{"compound": "Zr3TiTa4Si4", "space_group": "Amm2", "method": "PET-OMAD-S (machine-learned potential)", "remark": "doubtful: the cell and its end members may not have kept one structure", "mixing energy relative to ZrTaSi and TiTaSi in the I4/mmm structure [meV atom⁻¹]": 10.54}